Calculated properties

hydroxylated α-cristobalite SiO2(101) (single silanols, 4.9 OH/nm²), band of the Si-O stretch of OH bonded to Si (mixed with the bend of OH bonded to Si; motion of the slab's own bonds; one mode per cell) at the reacting site before the step Hf-O-H* + Hf(NMe2)4 → Hf-O-Hf(NMe2)3* + HNMe2 (earlier: HfCl4 binds at O-H and loses Cl as HCl, then H2O replaces the grafted group's Cl with OH, releasing HCl (three times)), 1.6 nm² per periodic cell by DFT (PBEsol) => bond length averaged over the stretching bonds 1.621 Å
bare monoclinic HfO2(-111), C atom (bonded to 3 H and Pt; one of 2 alike) of intact adsorbed Pt(MeCp)Me3, coverage 0.76 per nm² by r2SCAN ΔSCF on r2SCAN+rVV10 geometries (remark: not checked against measurements) => core-level C 1s binding-energy shift (relative to C bonded to 3 H and Pt in gaseous Pt(MeCp)Me3) 0.03 eV, initial-state part of the C 1s shift (relative to C bonded to 3 H and Pt in gaseous Pt(MeCp)Me3) 0.86 eV, final-state (screening) part of the C 1s shift (relative to C bonded to 3 H and Pt in gaseous Pt(MeCp)Me3) -0.83 eV